Calculated properties

compound; functional; adhesion energy [meV/Å^2]; interfacial distance [Å]; interfacial dipole [eV]
MoTeS/WTeSe heterobilayer; r²SCAN+rVV10; 17.85; 3.407; 0.113
ZrS3/Sb2Te2Se heterobilayer; r²SCAN+rVV10; 15.63; 3.514; 0.042
GeH on MoSi2N4; r²SCAN+rVV10; 11.11; 2.602; 0.075
SnSe2/HfS3 heterobilayer; r²SCAN+rVV10; 14.82; 3.382; 0.084